orthorhombic InGaAl2N4 (space group #38), -0.5% (001) biaxial strain by LAK -> calculated E$_g$ 2.50 eV
Lu2Y2GaN5 (space group R-3m) by r²SCAN+D3(BJ) -> lowest zone-center optical phonon frequency (negative if imaginary) 59.81 1/cm, ε$_∞$ (isotropic average) 9.038, orientationally averaged refractive index in the long-wavelength limit 3.006
Cu3PS4 (space group Pmn21), +1.6% biaxial strain in the (001) plane by r2SCAN -> longest S bond length in the first coordination shell 2.357 Å, strain along the (001) plane normal -0.863 %
Cd$_3$Hg$_2$Zn$_2$Se$_7$ (space group R3m) by PBEsol -> bulk modulus 54 GPa